Calculated properties

Q: What does r²SCAN give for CoCu in R-3m, #166?
A: The magnetic moment is 0.91 μB per atom.

Q: What does r²SCAN give for Sc2Ni2Ge in C2/c, #15 (remark: metallic, and in good metals electrons carry most of the heat)?
A: The bulk over shear modulus is 2.95, the longitudinal sound speed is 5.48 km/s, the transverse sound speed is 2.65 km/s, the mean sound speed is 2.98 km/s, the Debye temperature is 355 K and the minimum lattice thermal conductivity is 0.96 W/(m K).